Simulation summary

TaNb<sub>3</sub>AsBi<sub>3</sub> (Pmm2), -2.4% axial strain in the [010] direction by DFT-r2SCAN -> atomic volume 21.6 A^3/atom
AuLaO2 (R-3m) by PET-OMAD-S (machine-learned potential) -> atomic volume 18.9 A^3/atom
Cu4S3O (I-42m), at 7.5 GPa by DFT-HSE06 (remark: without LO-TO splitting) -> top zone-centre optical mode 459 cm-1
Al<sub>3</sub>Ga<sub>2</sub>InAs<sub>6</sub> (P3m1) by PET-OMat-S (machine-learned potential) -> lowest ω<sub>opt</sub>(Γ) (< 0 if imaginary) 33.93 cm-1